PBEsol ΔSCF on r2SCAN+rVV10 geometries gives an N atom (in a molecule with no bond to the surface; bonded to 2 H and N; accepting an H bond from O) of intact adsorbed MeNHNH2 on low-cristobalite SiO₂ (101) facet terminated by single silanols at 4.9/nm² (adsorption density 0.61 nm⁻²) (remark: its lab check passed, but had no case like this) a N 1s core-level binding energy (CLBE, from the surface's pre-adsorption vacuum level, aligned to one measured peak) of 406.46 eV. PBEsol ΔSCF on r2SCAN+rVV10 geometries predicts that an N atom (bonded to 2 C and Zr; N-C 1.44 to 1.45 Å, N-Zr 2.05 Å) of intact adsorbed Zr(NMe2)4 on bare Cu(111) (coverage 0.67 per nm²) (remark: its lab check passed, but had no case like this) has an E_B(N 1s) (E_F = 0, calibrated to one experimental line) of 398.05 eV.